DFT results

| Formula | Case | Functional | Lowest optical phonon frequency at Γ (imaginary shown as negative) [cm^-1] |
|---|---|---|---|
| zincblende zinc sulfide | +0.8% (110) biaxial strain | Stillinger-Weber (force field) | 469.4 |